First-principles data

Q: What does r²SCAN+D3(BJ) give for the (101) facet of Hf₅RhSb₂ [I4/mcm, tetragonal] (slab thickness = 12.2 Å)?
A: The DOS within ~0.2 eV of E_F is 0.871 states/eV per atom.

Q: What does PBEsol give for Ga_Si (12-fold site) in Ti₁₀Si₇ [P3̄1m, trigonal] (1/14 substitution)?
A: The substitution energy E_sub is 0.93 eV.

Task: estimate the HISS+SOC result for the (001) facet of LiBaGaP₂ [C2/m, monoclinic] (slab thickness = 8.3 Å) (remark: doubtful: it includes the strain energy of another functional's geometry).
Answer: E_surf 0.53 J m-2

Task: estimate the HSE06 result for K₂AlGaSe₄ [C2, monoclinic].
Answer: CBM effective mass 0.28 m₀

Task: estimate the LDA result for Y5Sn3 [I4/mcm].
Answer: DOS within ~0.4 eV of E_F 1.062 states/eV per atom

Q: What does r²SCAN+SOC give for a neutral Ge vacancy (site 1 of 4) in GeSiC [P1] (48-atom cell)?
A: The DOS within ~0.4 eV of E_F is 0.117 states/eV per atom.

Task: estimate the r2SCAN result for the (0001) facet of PdCu₃ [P6₃/mmc, hexagonal] (slab thickness = 8.4 Å).
Answer: average distance from each atom to its closest neighbor 2.560 Å, distance between the top and bottom atomic planes of the slab 6.300 Å and min. internuclear distance 2.546 Å

Task: estimate the r2SCAN result for the (101) facet of Ag₅Cu₂ [I4/mmm, tetragonal] (slab thickness = 11.3 Å).
Answer: DOS within ~0.2 eV of E_F 0.266 states/eV per atom

Q: What does HSE06 give for the (110) facet of Mg₅HfAg₄ [P4/mmm, tetragonal] (slab thickness = 8.9 Å) (remark: doubtful: it includes the strain energy of another functional's geometry)?
A: The E_surf is 1.02 J m-2.

Task: estimate the PBEsol result for As_Si in Sc₆PdSi₂ [P31m, trigonal] (1/6 substitution) (remark: doubtful: the cells may differ in a second way, such as a distortion that only some of them made, so their differences needn't come from the stated change).
Answer: substitution energy E_sub -1.17 eV

Q: What does r2SCAN give for O substituting for N (site 3 of 3) in Ti4VC2N3 [R3m] (1 in 12)?
A: The a is 2.999 Å, the unit cell dimension c is 36.78 Å, the average distance from the dopant site to its 6 nearest neighbors is 2.217 Å and the ΔV_atom/V_atom is 0.345 %.

Task: estimate the HSE06 result for Si_P (site 2 of 2) in Ga₄P₃Sb [I4̄2m, tetragonal] (1/12 substitution) (remark: doubtful).
Answer: net spin magnetic moment per cell 1 μ_B

Task: estimate the PET-OMAD-S (machine-learned potential) result for neutral Va_P (next to 3 Ga and 1 In) in InGa₂P₂Sb [Cm, monoclinic] (supercell size: 36 atoms, reference: pure elements).
Answer: ΔE_f 2.63 eV

Q: What does r2SCAN give for neutral Va_Se (site 1 of 3) in Pb₅SSe₃Te [Cm, monoclinic] (supercell size: 30 atoms, reference: pure elements)?
A: The ΔE_f is 2.54 eV.

Task: estimate the HSE06 result for neutral Va_Al in Li₂TlAlSe₄ [I4̄, tetragonal] (cell size N_atoms = 40).
Answer: calculated E_gap (HOMO-LUMO) 0.994 eV, net spin magnetic moment per cell 1 μ_B and largest local magnetic moment (spin contribution) 0.332 μ_B

Task: estimate the r2SCAN result for the (100) facet of RbLiCl₂ [Cmcm, orthorhombic] (slab thickness = 4.1 Å).
Answer: electron affinity (EA) 1.39 eV

Task: estimate the PBEsol result for the (110) facet of NaBi₃O₄Br₂ [Amm2, orthorhombic] (slab thickness = 3.9 Å).
Answer: calculated minimum vertical band gap 2.728 eV

Q: What does PBEsol give for a slab cut parallel to the (112̄0) plane of ZnAlPS (slab thickness of about 13 Å, indexed in the ordered cell, P atoms nearest the surface replaced with N)?
A: The average distance from each atom to its closest neighbor is 2.185 Å, the vertical height h between the lowest and highest atoms is 11.48 Å and the distance from a substituted site to the nearest host atom in the film is 1.805 Å.

Q: What does PBEsol give for the (112̄0) facet of RbNbCl₆ [R3̄, rhombohedral] (slab thickness = 9.4 Å)?
A: The E_surf is 0.02 J m-2.

Task: estimate the HSE06 result for a neutral Ca vacancy in CaSc2Pd2 [P4/mbm] (30-atom cell).
Answer: DOS within ~0.4 eV of E_F 0.607 states/eV per atom

Task: estimate the HSE06 result for the (001) facet of Na₃Ca₂BiO₆ [Fddd, orthorhombic] (slab thickness = 5.0 Å).
Answer: E_vac − E_VBM 4.72 eV

Task: estimate the HSE06 result for the (010) facet of CuIn₂Sn₂ [C2/c, monoclinic] (slab thickness = 11.5 Å).
Answer: calculated band-gap energy 0.00 eV

Task: estimate the r²SCAN+rVV10 result for Tl_In in In₂GaAl₄P₇ [Imm2, orthorhombic] (1/4 substitution).
Answer: calculated widest DOS gap near the Fermi level E_F 1.523 eV and calculated E_gap (HOMO-LUMO) 1.523 eV

Task: estimate the r2SCAN result for a (100) film of NiAgZn4 (about 13 Å thick ({001} on the underlying tetragonal axes)).
Answer: DOS within ~0.2 eV of E_F 0.296 states/eV per atom